DFT results

At the vdW-DF2 level, TlYSe2 (I4/mcm) shows an electron effective mass of 0.50 m_e.
At the PBEsol level, Mg$_2$HgSSe$_2$ (I$\bar{4}$m2, no. 119) shows an electron effective mass of 0.13 m_e.
According to LDA+SOC, antifluorite Li$_2$S has an electron effective mass of 0.38 m_e.
According to LDA, KNa2CuO2 (I4mm) has an electron effective mass of 0.73 m_e.
Experiment gives BaTiO3 (P4mm) an electron mass of 6.5 m_e (n-type). According to PBE, rhombohedral BaTiO$_3$ (uniaxial strain ∥ [0001]: +3%, transverse dimensions constant) has an electron effective mass of 1.29 m_e.
At the WC level, rocksalt BaTe (-2% biaxial strain parallel to (110)) (remark: doubtful) shows an electron effective mass of 0.35 m_e.
At the r2SCAN level, InAlN$_2$ (R3m, no. 160) (+1.6% (0001) biaxial strain, out-of-plane dimension fixed) shows an electron effective mass of 0.15 m_e.
According to GLLB-SC, Li3Sb (Fm-3m) (+0.8% uniaxial strain along [110]) has an electron effective mass of 0.36 m_e.
Experimentally, AgCl (Fm-3m) has an electron mass of 0.41 m_e (polaron). According to optB88-vdW, B1 AgCl has an electron effective mass of 0.27 m_e.
According to LDA, GaAlO3 (R3m) (-0.5% biaxial strain in the (0001) plane) (remark: doubtful: it relaxed to a cell whose proportions differ from the given one's by over 8%) has an electron effective mass of 0.32 m_e.
At the GLLB-SC level, MgZnSSe (Pmm2, no. 25) (+0.8% biaxial strain parallel to (010)) shows an electron effective mass of 0.22 m_e.
According to PBEsol, cristobalite-like BPO$_4$ (at 4.5 GPa) has an electron effective mass of 0.57 m_e.